Calculated properties

Task: estimate the HSE06 ΔSCF on r²SCAN+rVV10 geometries result for a surface Hf atom (bonded to 6 O; 2.1 Å below the adsorbate-free surface's top heavy atom) beside the adsorbed product of the step O-H* + (O)2Hf(NMe2)2* → (O)3Hf(NMe2)* + HNMe2 (earlier: Hf(NMe2)4 binds at O-H and loses NMe2 as HNMe2, then the grafted group loses NMe2 as HNMe2 to another O-H) on hydroxylated monoclinic HfO<sub>2</sub> (-111) facet with 2.3 terminal OH and 2.3 μ-OH groups per nm² (coverage 0.76 per nm²) (remark: its lab check passed, but had no case like this; the product may have lower forms; less sure for a transition metal in a compound).
Answer: XPS chemical shift of Hf 4f7/2 from the substrate component 0.00 eV

Q: What does HSE06 ΔSCF on r²SCAN+rVV10 geometries give for a Hf atom (in Cl3Hf; bonded to 3 Cl, and to 3 O of the surface) of the adsorbed product of the step O-H* + HfCl4 → O-HfCl3* + HCl on α-quartz SiO2(10-10) with 7.6 vicinal silanols per nm² (coverage 0.76 per nm²) (remark: not checked against measurements; the product may have lower forms; less sure for a transition metal in a compound)?
A: The hafnium 4f7/2 core-electron binding energy shift (ΔCEBE) from Hf bonded to 4 Cl in gaseous HfCl<sub>4</sub> is -1.01 eV.